Calculated properties

hybrid DFT (HSE06) gives a Hf substitutional on Ga in zinc-blende GaP in #216 (with the pure elements as reservoirs) (remark: a hybrid suits this metal reservoir poorly; not checked against measurements) an energy of defect formation with the Fermi level at the gap centre of 0.76 eV, a most stable charge state with the Fermi level at midgap of 1 e, a formation energy in the +1 charge state with the Fermi level at the valence band maximum of -0.37 eV, a formation energy in the 0 charge state with the Fermi level at the valence band maximum of 1.20 eV and a formation energy in the -1 charge state with the Fermi level at the valence band maximum of 3.29 eV.
rev-vdW-DF2 with HSE06 band edges predicts that a Si substitutional on Y in YAG (Y₃Al₅O₁₂) in #230 (with the pure elements as reservoirs) (remark: not checked against measurements) has an energy of defect formation with the Fermi level at the gap centre of 5.78 eV and a most stable charge state with the Fermi level at midgap of 1 e.
rev-vdW-DF2 with HSE06 band edges gives a Zn substitutional on Sr in cubic SrTiO₃ (with the pure elements as reservoirs) (remark: not checked against measurements) an energy of defect formation with the Fermi level at the gap centre of 5.32 eV and a most stable charge state with the Fermi level at midgap of 0.00 e.
hybrid DFT (HSE06) predicts that a Ta substitutional on Al in ordered Ga₀.₁₂₅Al₀.₈₇₅N in #8 (an ordered alloy, on the 4b site with 4 N neighbours at a mean 1.89 Å, with the pure elements as reservoirs) (remark: a hybrid suits this metal reservoir poorly; not checked against measurements) has an energy of defect formation with the Fermi level at the gap centre of 2.50 eV, a most stable charge state with the Fermi level at midgap of 2 e, a formation energy in the +2 charge state with the Fermi level at the valence band maximum of -2.73 eV, a formation energy in the +1 charge state with the Fermi level at the valence band maximum of 0.56 eV, a formation energy in the 0 charge state with the Fermi level at the valence band maximum of 4.56 eV and a formation energy in the -1 charge state with the Fermi level at the valence band maximum of 9.75 eV.
rev-vdW-DF2 with HSE06 band edges predicts that Ce on Ti's site in anatase TiO2 in I41/amd (with the pure elements as reservoirs) (remark: not checked against measurements) has an energy of defect formation with the Fermi level at the gap centre of 0.88 eV and a most stable charge state with the Fermi level at midgap of 0.00 e.
rev-vdW-DF2 with HSE06 band edges gives Sn on P's site in zinc-blende AlP in F-43m (with the pure elements as reservoirs) (remark: not checked against measurements) an energy of defect formation with the Fermi level at the gap centre of 3.32 eV and a most stable charge state with the Fermi level at midgap of 0.00 e.
hybrid DFT (HSE06) predicts that a Ta substitutional on Al in YAl₃N₄ in #8 (an ordered alloy, on the 2a site with 4 N neighbours at a mean 1.95 Å, with the pure elements as reservoirs) (remark: a hybrid suits this metal reservoir poorly; not checked against measurements) has an energy of defect formation with the Fermi level at the gap centre of -0.16 eV, a most stable charge state with the Fermi level at midgap of 2 e, a formation energy in the +2 charge state with the Fermi level at the valence band maximum of -3.90 eV, a formation energy in the +1 charge state with the Fermi level at the valence band maximum of -0.99 eV, a formation energy in the 0 charge state with the Fermi level at the valence band maximum of 2.35 eV and a formation energy in the -1 charge state with the Fermi level at the valence band maximum of 6.04 eV.
rev-vdW-DF2 with HSE06 band edges predicts that a C interstitial in HfSiO₄ in #141 (with the pure elements as reservoirs) (remark: a lower state may be missing; not checked against measurements) has an energy of defect formation with the Fermi level at the gap centre of 6.91 eV and a most stable charge state with the Fermi level at midgap of 0.00 e.